V_O–H complex with a single H in low-density a-InGaZnO₄ (density 5.53 g/cm³), q = -1, d(H–Ga) = 1.56 Å, d(H–In) = 2.31 Å, d_min(H···O) = 2.58 Å / DFT-r2SCAN (remark: a learned potential made the glass; this method's wavenumbers just missed their lab check) / highest hydrogen mode frequency, harmonic: 1933 cm⁻¹ / net Bader charge of H: -0.42 e